Simulation summary

scalar-relativistic PBE0 predicts that an isolated neutral He–Na atom pair (lowest electronic state found, relative to the separate atoms) (remark: not checked against measurements) has an interaction energy at a separation of 0.25 Å of 359.9 eV, an interaction energy at a separation of 0.3 Å of 243.1 eV, an interaction energy at a separation of 0.35 Å of 173.2 eV, an interaction energy at a separation of 0.4 Å of 129.6 eV, an interaction energy at a separation of 0.45 Å of 101.4 eV and an interaction energy at a separation of 0.5 Å of 81.96 eV.
scalar-relativistic PBE0 gives an isolated pair of neutral Se and Y atoms (lowest electronic state found, relative to the separate atoms) (remark: not checked against measurements) an interaction energy at a separation of 0.7 Å of 645.7 eV, an interaction energy at a separation of 0.8 Å of 396.3 eV, an interaction energy at a separation of 0.9 Å of 255.8 eV, an interaction energy at a separation of 1 Å of 169.1 eV, an interaction energy at a separation of 1.1 Å of 112.1 eV and an interaction energy at a separation of 1.2 Å of 74.51 eV.
scalar-relativistic LDA predicts that an isolated pair of neutral He and I atoms (lowest electronic state found, relative to the separate atoms) (remark: not checked against measurements) has an interaction energy at a separation of 1.4 Å of 5.724 eV, an interaction energy at a separation of 1.5 Å of 4.006 eV, an interaction energy at a separation of 1.6 Å of 2.795 eV, an interaction energy at a separation of 1.8 Å of 1.330 eV, an interaction energy at a separation of 2 Å of 0.599 eV and an interaction energy at a separation of 2.2 Å of 0.243 eV.
scalar-relativistic MP2 gives an isolated neutral He–Bi atom pair (lowest electronic state found, relative to the separate atoms) (remark: not checked against measurements; lacks spin-orbit coupling, which matters here) an interaction energy at a separation of 3.25 Å of 0.038 eV.
scalar-relativistic ωB97M-V predicts that an isolated neutral Be–Cd atom pair (lowest electronic state found, relative to the separate atoms) (remark: not checked against measurements) has an interaction energy at a separation of 0.4 Å of 776.6 eV, an interaction energy at a separation of 0.45 Å of 567.1 eV, an interaction energy at a separation of 0.5 Å of 426.6 eV, an interaction energy at a separation of 0.6 Å of 256.1 eV, an interaction energy at a separation of 0.7 Å of 157.4 eV and an interaction energy at a separation of 0.8 Å of 96.30 eV.
scalar-relativistic r2SCAN predicts that an isolated neutral Al–Sr atom pair (lowest electronic state found, relative to the separate atoms) (remark: not checked against measurements) has an interaction energy at a separation of 1.8 Å of 6.585 eV, an interaction energy at a separation of 2 Å of 3.294 eV, an interaction energy at a separation of 2.2 Å of 1.324 eV, an interaction energy at a separation of 2.4 Å of 0.177 eV, an interaction energy at a separation of 2.6 Å of -0.424 eV and an interaction energy at a separation of 2.8 Å of -0.659 eV.
scalar-relativistic MP2 predicts that an isolated neutral H–Ne atom pair (lowest electronic state found, relative to the separate atoms) (remark: not checked against measurements) has an interaction energy at a separation of 2 Å of 0.168 eV, an interaction energy at a separation of 2.2 Å of 0.083 eV and an interaction energy at a separation of 2.4 Å of 0.039 eV.
scalar-relativistic ωB97M-V predicts that an isolated pair of neutral N and Lu atoms (lowest electronic state found, relative to the separate atoms) (remark: not checked against measurements) has an interaction energy at a separation of 0.5 Å of 742.4 eV, an interaction energy at a separation of 0.6 Å of 409.5 eV, an interaction energy at a separation of 0.7 Å of 230.1 eV, an interaction energy at a separation of 0.8 Å of 129.2 eV, an interaction energy at a separation of 0.9 Å of 72.59 eV and an interaction energy at a separation of 1 Å of 40.73 eV.
scalar-relativistic LDA predicts that an isolated neutral Zn–Cs atom pair (lowest electronic state found, relative to the separate atoms) (remark: not checked against measurements) has an interaction energy at a separation of 2.2 Å of 2.701 eV, an interaction energy at a separation of 2.4 Å of 1.567 eV, an interaction energy at a separation of 2.6 Å of 0.943 eV, an interaction energy at a separation of 2.8 Å of 0.473 eV, an interaction energy at a separation of 3 Å of 0.158 eV and an interaction energy at a separation of 3.25 Å of -0.059 eV.
scalar-relativistic Hartree-Fock predicts that an isolated neutral Li–As atom pair (lowest electronic state found, relative to the separate atoms) (remark: not checked against measurements) has an interaction energy at a separation of 0.1 Å of 6990.2 eV, an interaction energy at a separation of 0.125 Å of 4864.2 eV, an interaction energy at a separation of 0.15 Å of 3530.7 eV, an interaction energy at a separation of 0.2 Å of 2010.6 eV, an interaction energy at a separation of 0.25 Å of 1240.8 eV and an interaction energy at a separation of 0.3 Å of 820.9 eV.
scalar-relativistic r2SCAN predicts that an isolated neutral Ar–Cd atom pair (lowest electronic state found, relative to the separate atoms) (remark: not checked against measurements) has an interaction energy at a separation of 1.3 Å of 41.97 eV, an interaction energy at a separation of 1.4 Å of 29.09 eV, an interaction energy at a separation of 1.5 Å of 20.24 eV, an interaction energy at a separation of 1.6 Å of 14.15 eV, an interaction energy at a separation of 1.8 Å of 7.085 eV and an interaction energy at a separation of 2 Å of 3.677 eV.
scalar-relativistic LDA gives an isolated neutral Cu–Ag atom pair (lowest electronic state found, relative to the separate atoms) (remark: not checked against measurements) an interaction energy at a separation of 1.3 Å of 34.57 eV, an interaction energy at a separation of 1.4 Å of 20.78 eV, an interaction energy at a separation of 1.5 Å of 11.96 eV, an interaction energy at a separation of 1.6 Å of 6.314 eV, an interaction energy at a separation of 1.8 Å of 0.450 eV and an interaction energy at a separation of 2 Å of -1.783 eV.
scalar-relativistic MP2 predicts that an isolated neutral Ca–Lu atom pair (lowest electronic state found, relative to the separate atoms) (remark: not checked against measurements) has an interaction energy at a separation of 1 Å of 135.6 eV, an interaction energy at a separation of 1.1 Å of 88.32 eV, an interaction energy at a separation of 1.2 Å of 59.40 eV, an interaction energy at a separation of 1.3 Å of 40.76 eV, an interaction energy at a separation of 1.4 Å of 28.11 eV and an interaction energy at a separation of 1.5 Å of 19.67 eV.
scalar-relativistic Hartree-Fock predicts that an isolated neutral Kr–Tc atom pair (lowest electronic state found, relative to the separate atoms) (remark: not checked against measurements) has an interaction energy at a separation of 2.2 Å of 3.093 eV, an interaction energy at a separation of 2.4 Å of 1.901 eV, an interaction energy at a separation of 2.6 Å of 1.250 eV, an interaction energy at a separation of 2.8 Å of 0.854 eV and an interaction energy at a separation of 3 Å of 0.589 eV.
scalar-relativistic ωB97M-V gives an isolated neutral He–W atom pair (lowest electronic state found, relative to the separate atoms) (remark: not checked against measurements) an interaction energy at a separation of 0.1 Å of 9149.7 eV, an interaction energy at a separation of 0.125 Å of 6258.2 eV, an interaction energy at a separation of 0.15 Å of 4476.4 eV, an interaction energy at a separation of 0.2 Å of 2482.6 eV, an interaction energy at a separation of 0.25 Å of 1504.4 eV and an interaction energy at a separation of 0.3 Å of 981.1 eV.
scalar-relativistic Hartree-Fock predicts that an isolated pair of neutral Hg and Tl atoms (lowest electronic state found, relative to the separate atoms) (remark: not checked against measurements; lacks spin-orbit coupling, which matters here) has an interaction energy at a separation of 2 Å of 7.157 eV, an interaction energy at a separation of 2.2 Å of 3.334 eV, an interaction energy at a separation of 2.4 Å of 1.589 eV, an interaction energy at a separation of 2.6 Å of 0.773 eV and an interaction energy at a separation of 2.8 Å of 0.382 eV.
scalar-relativistic MP2 predicts that an isolated neutral Zn–Sr atom pair (lowest electronic state found, relative to the separate atoms) (remark: not checked against measurements) has an interaction energy at a separation of 0.4 Å of 3479.5 eV, an interaction energy at a separation of 0.45 Å of 2485.8 eV, an interaction energy at a separation of 0.5 Å of 1816.0 eV, an interaction energy at a separation of 0.6 Å of 1035.6 eV, an interaction energy at a separation of 0.7 Å of 569.0 eV and an interaction energy at a separation of 0.8 Å of 327.6 eV.
scalar-relativistic Hartree-Fock gives an isolated neutral He–Cs atom pair (lowest electronic state found, relative to the separate atoms) (remark: not checked against measurements) an interaction energy at a separation of 0.1 Å of 7348.7 eV, an interaction energy at a separation of 0.125 Å of 5096.6 eV, an interaction energy at a separation of 0.15 Å of 3741.3 eV, an interaction energy at a separation of 0.2 Å of 2236.5 eV, an interaction energy at a separation of 0.25 Å of 1433.2 eV and an interaction energy at a separation of 0.3 Å of 959.9 eV.
scalar-relativistic LDA gives an isolated pair of neutral Cu and Y atoms (lowest electronic state found, relative to the separate atoms) (remark: not checked against measurements) an interaction energy at a separation of 1.2 Å of 42.91 eV, an interaction energy at a separation of 1.3 Å of 26.33 eV, an interaction energy at a separation of 1.4 Å of 15.89 eV, an interaction energy at a separation of 1.5 Å of 9.327 eV, an interaction energy at a separation of 1.6 Å of 5.206 eV and an interaction energy at a separation of 1.8 Å of 0.681 eV.
scalar-relativistic r2SCAN predicts that an isolated neutral Co–Ge atom pair (lowest electronic state found, relative to the separate atoms) (remark: not checked against measurements; r2SCAN's free Co atom has a configuration that isn't the lowest in CCSD(T)) has an interaction energy at a separation of 1.5 Å of 6.074 eV, an interaction energy at a separation of 1.6 Å of 2.368 eV, an interaction energy at a separation of 1.8 Å of -1.343 eV and an interaction energy at a separation of 2 Å of -2.607 eV.
scalar-relativistic CCSD(T) predicts that an isolated neutral Sc–Sb atom pair (lowest electronic state found, relative to the separate atoms) (remark: not checked against measurements) has an interaction energy at a separation of 0.6 Å of 1042.6 eV, an interaction energy at a separation of 0.7 Å of 611.0 eV, an interaction energy at a separation of 0.8 Å of 382.1 eV, an interaction energy at a separation of 0.9 Å of 251.3 eV, an interaction energy at a separation of 1 Å of 170.0 eV and an interaction energy at a separation of 1.1 Å of 115.9 eV.
scalar-relativistic r2SCAN gives an isolated neutral As–Au atom pair (lowest electronic state found, relative to the separate atoms) (remark: not checked against measurements) an interaction energy at a separation of 0.8 Å of 549.5 eV, an interaction energy at a separation of 0.9 Å of 339.9 eV, an interaction energy at a separation of 1 Å of 212.3 eV, an interaction energy at a separation of 1.1 Å of 131.7 eV, an interaction energy at a separation of 1.2 Å of 81.45 eV and an interaction energy at a separation of 1.3 Å of 50.19 eV.
scalar-relativistic ωB97M-V predicts that an isolated neutral K–Sc atom pair (lowest electronic state found, relative to the separate atoms) (remark: not checked against measurements) has an interaction energy at a separation of 0.2 Å of 7759.1 eV, an interaction energy at a separation of 0.25 Å of 4985.8 eV, an interaction energy at a separation of 0.3 Å of 3291.5 eV, an interaction energy at a separation of 0.35 Å of 2256.5 eV, an interaction energy at a separation of 0.4 Å of 1605.0 eV and an interaction energy at a separation of 0.45 Å of 1172.1 eV.
scalar-relativistic MP2 predicts that an isolated neutral Fe–Te atom pair (lowest electronic state found, relative to the separate atoms) (remark: not checked against measurements; less sure, as one determinant describes the pair poorly) has an interaction energy at a separation of 1.1 Å of 100.6 eV and an interaction energy at a separation of 1.2 Å of 63.74 eV.